Calculated properties

[PET-MAD-S 1.6 (machine-learned potential)] 4H-Ag (P63/mmc), (0001) surface, 4.7 Å film: surface energy per unit area = 0.92 J m-2; vs observed: Ag (Fm-3m): mean surface energy = 1.14 J/m² (crystal-vapour)
[MS2] AlBNP (P3m1), (11-20) surface, 7.9 Å film (remark: doubtful: it includes the strain energy of another functional's geometry): surface energy per unit area = 1.42 J m-2